First-principles data

a-InGaZnO4, O atom (bonded to 2 In and 1 Ga; 2.72 Å from the defect) at interstitial H (charge -1; as a hydroxyl; nearest metals Ga at 2.5 Å, Ga at 2.5 Å, Ga at 2.8 Å, Ga at 2.9 Å and In at 3.0 Å); LAK on r2SCAN geometries (remark: such values missed their lab check; a learned potential made the glass; metals trap two of the electrons, and in HSE06 such forms are almost never as stable as charge +1; includes a lasting rearrangement of the glass); ¹⁷O quadrupole coupling C_Q (eQV_zz/h): 5.30 MHz